Computed values

Task: estimate the r2SCAN result for TaNb5 (space group Cmmm).
Answer: calculated density 9.91 g/cm^3, signed distance to the hull of all other phases (positive above) 2 meV atom⁻¹, cohesive energy per atom 6.69 eV/atom and total density of states (TDOS) at E<sub>F</sub> 1.39 per eV per atom

Task: estimate the r2SCAN result for rhombohedral magnesium metastannate (MgSnO<sub>3</sub>) (space group R3c).
Answer: calculated density 5.70 g/cm^3 and cohesive energy per atom 5.01 eV/atom

Q: What does r2SCAN give for orthorhombic Y<sub>2</sub>CuS (space group Cmcm)?
A: The calculated density is 5.27 g/cm^3, the signed distance to the hull of all other phases (positive above) is -13 meV atom⁻¹, the cohesive energy per atom is 5.05 eV/atom and the total density of states (TDOS) at E<sub>F</sub> is 0.50 per eV per atom.

Q: What does r²SCAN+rVV10 give for tetragonal Ca<sub>8</sub>Bi<sub>4</sub>H<sub>2</sub>O (space group I4/mmm)?
A: The calculated density is 5.26 g/cm^3, the signed distance to the hull of all other phases (positive above) is 3 meV atom⁻¹ and the cohesive energy per atom is 3.69 eV/atom.

Q: What does r²SCAN+rVV10 give for Hg2ZnTeS2 (space group Cmc21)?
A: The calculated density is 6.99 g/cm^3, the signed distance to the hull of all other phases (positive above) is 93 meV atom⁻¹ and the cohesive energy per atom is 2.34 eV/atom.

Q: What does r2SCAN give for tetragonal ordered FeGa<sub>0.2</sub>Al<sub>0.8</sub> (space group P4/mmm) (nonmagnetic calculation)?
A: The calculated density is 6.59 g/cm^3, the cohesive energy per atom is 4.06 eV/atom and the total density of states (TDOS) at E<sub>F</sub> is 1.40 per eV per atom.

Q: What does r2SCAN give for half-Heusler YNiSb?
A: The calculated density is 7.05 g/cm^3, the signed distance to the hull of all other phases (positive above) is -57 meV atom⁻¹ and the cohesive energy per atom is 4.76 eV/atom.

Task: estimate the r²SCAN+rVV10 result for monoclinic Cu<sub>2</sub>CdGeSe<sub>3</sub>S (space group Cm).
Answer: calculated density 5.51 g/cm^3, signed distance to the hull of all other phases (positive above) 8 meV atom⁻¹ and cohesive energy per atom 3.53 eV/atom

Task: estimate the r2SCAN result for Nb2Mn3Ni (space group P63/mmc).
Answer: calculated density 7.96 g/cm^3, signed distance to the hull of all other phases (positive above) 22 meV atom⁻¹, cohesive energy per atom 4.63 eV/atom and total density of states (TDOS) at E<sub>F</sub> 0.95 per eV per atom

Task: estimate the r2SCAN result for cubic Bi<sub>4</sub>Au<sub>3</sub>O<sub>12</sub> (space group Im-3).
Answer: calculated density 9.47 g/cm^3, cohesive energy per atom 3.57 eV/atom and total density of states (TDOS) at E<sub>F</sub> 0.15 per eV per atom

Task: estimate the r2SCAN result for tetragonal In<sub>4</sub>AsS<sub>3</sub> (space group I4/mmm).
Answer: calculated density 5.85 g/cm^3, signed distance to the hull of all other phases (positive above) 122 meV atom⁻¹ and total density of states (TDOS) at E<sub>F</sub> 0.35 per eV per atom

Q: What does r2SCAN give for hexagonal Ba<sub>2</sub>Sr(CO<sub>3</sub>)<sub>3</sub> (space group P6<sub>3</sub>mc)?
A: The calculated density is 4.18 g/cm^3, the signed distance to the hull of all other phases (positive above) is 30 meV atom⁻¹ and the cohesive energy per atom is 6.04 eV/atom.

Task: estimate the r2SCAN result for cubic CoNiGa<sub>2</sub> (space group Fm-3m).
Answer: calculated density 8.94 g/cm^3, signed distance to the hull of all other phases (positive above) 33 meV atom⁻¹, cohesive energy per atom 4.05 eV/atom and total density of states (TDOS) at E<sub>F</sub> 0.23 per eV per atom

Q: What does r2SCAN give for rhombohedral Y<sub>2</sub>CuSe (space group R-3m)?
A: The calculated density is 5.59 g/cm^3, the signed distance to the hull of all other phases (positive above) is 91 meV atom⁻¹, the cohesive energy per atom is 4.73 eV/atom and the total density of states (TDOS) at E<sub>F</sub> is 0.69 per eV per atom.

Task: estimate the r2SCAN result for chalcopyrite lithium aluminum ditelluride.
Answer: calculated density 3.98 g/cm^3, signed distance to the hull of all other phases (positive above) -57 meV atom⁻¹ and cohesive energy per atom 3.28 eV/atom

Q: What does r2SCAN give for monoclinic ScHf<sub>5</sub>N<sub>5</sub> (space group C2/m)?
A: The calculated density is 12.12 g/cm^3, the signed distance to the hull of all other phases (positive above) is 32 meV atom⁻¹, the cohesive energy per atom is 7.25 eV/atom and the total density of states (TDOS) at E<sub>F</sub> is 0.34 per eV per atom.

Task: estimate the r²SCAN+rVV10 result for monoclinic Na<sub>2</sub>Sn<sub>2</sub>S<sub>5</sub> (space group C2/c).
Answer: calculated density 3.49 g/cm^3 and cohesive energy per atom 3.56 eV/atom

Task: estimate the r²SCAN+rVV10 result for orthorhombic LiMgSbO<sub>4</sub> (space group Imma) (nonmagnetic calculation).
Answer: calculated density 4.60 g/cm^3 and cohesive energy per atom 4.71 eV/atom

Task: estimate the r2SCAN result for monoclinic ditungsten trinitride (W<sub>2</sub>N<sub>3</sub>) (space group Cm).
Answer: calculated density 12.52 g/cm^3, signed distance to the hull of all other phases (positive above) -112 meV atom⁻¹, cohesive energy per atom 6.62 eV/atom and total density of states (TDOS) at E<sub>F</sub> 0.02 per eV per atom

Q: What does r2SCAN give for tetragonal Ba<sub>5</sub>Pb<sub>3</sub> (space group I4/mcm)?
A: The calculated density is 5.99 g/cm^3, the signed distance to the hull of all other phases (positive above) is 20 meV atom⁻¹, the cohesive energy per atom is 3.06 eV/atom and the total density of states (TDOS) at E<sub>F</sub> is 0.21 per eV per atom.

Task: estimate the r2SCAN result for rhombohedral ScTiN<sub>2</sub> (space group R-3m).
Answer: calculated density 4.87 g/cm^3, signed distance to the hull of all other phases (positive above) -1 meV atom⁻¹ and cohesive energy per atom 6.64 eV/atom

Task: estimate the r2SCAN result for Pr5Fe2B6 (space group R-3m).
Answer: calculated density 6.59 g/cm^3, signed distance to the hull of all other phases (positive above) 31 meV atom⁻¹ and total density of states (TDOS) at E<sub>F</sub> 0.55 per eV per atom

Task: estimate the r2SCAN result for hexagonal Hf<sub>5</sub>Ge<sub>3</sub>B (space group P6<sub>3</sub>/mcm).
Answer: calculated density 12.00 g/cm^3, signed distance to the hull of all other phases (positive above) 10 meV atom⁻¹, cohesive energy per atom 6.32 eV/atom and total density of states (TDOS) at E<sub>F</sub> 0.53 per eV per atom

Task: estimate the r2SCAN result for cubic MnPd<sub>7</sub> (space group Fm-3m).
Answer: calculated density 11.12 g/cm^3, signed distance to the hull of all other phases (positive above) -1 meV atom⁻¹ and cohesive energy per atom 4.18 eV/atom

Q: What does r2SCAN give for rhombohedral Zr<sub>2</sub>GeTe (space group R3m)?
A: The calculated density is 7.00 g/cm^3, the signed distance to the hull of all other phases (positive above) is 23 meV atom⁻¹, the cohesive energy per atom is 5.34 eV/atom and the total density of states (TDOS) at E<sub>F</sub> is 0.10 per eV per atom.

Task: estimate the r²SCAN+rVV10 result for tetragonal Pt<sub>5</sub>InAs (space group P4/mmm).
Answer: calculated density 17.04 g/cm^3, signed distance to the hull of all other phases (positive above) -7 meV atom⁻¹, cohesive energy per atom 5.59 eV/atom and total density of states (TDOS) at E<sub>F</sub> 0.13 per eV per atom

Q: What does r2SCAN give for Zn2CrN3 (space group Cmc21)?
A: The calculated density is 5.50 g/cm^3, the signed distance to the hull of all other phases (positive above) is 42 meV atom⁻¹, the cohesive energy per atom is 3.75 eV/atom and the total density of states (TDOS) at E<sub>F</sub> is 0.16 per eV per atom.

Task: estimate the r2SCAN result for Ti6Fe7Al16 (space group Fm-3m).
Answer: calculated density 4.42 g/cm^3, signed distance to the hull of all other phases (positive above) 51 meV atom⁻¹, cohesive energy per atom 4.41 eV/atom and total density of states (TDOS) at E<sub>F</sub> 0.46 per eV per atom

Q: What does r²SCAN+rVV10 give for BaZnOS (space group Cmcm)?
A: The calculated density is 5.42 g/cm^3, the signed distance to the hull of all other phases (positive above) is -39 meV atom⁻¹ and the cohesive energy per atom is 4.55 eV/atom.

Q: What does r2SCAN give for tetragonal Na<sub>2</sub>PdH<sub>4</sub> (space group I4/mmm)?
A: The calculated density is 2.87 g/cm^3, the signed distance to the hull of all other phases (positive above) is -20 meV atom⁻¹ and the cohesive energy per atom is 2.54 eV/atom.

Q: What does r2SCAN give for orthorhombic LaAsTe<sub>3</sub> (space group Pna2<sub>1</sub>)?
A: The calculated density is 5.99 g/cm^3, the signed distance to the hull of all other phases (positive above) is 101 meV atom⁻¹ and the cohesive energy per atom is 3.61 eV/atom.

Q: What does r2SCAN give for antiperovskite Na<sub>3</sub>OCl?
A: The calculated density is 2.24 g/cm^3, the signed distance to the hull of all other phases (positive above) is 7 meV atom⁻¹ and the cohesive energy per atom is 3.12 eV/atom.